Simulation summary

Ge3S5 [P2_1/c]; r²SCAN+rVV10; enthalpy of formation: -0.38 eV atom⁻¹
Hf2GeN4 [Pmma]; hybrid DFT (HSE06); enthalpy of formation: -1.18 eV atom⁻¹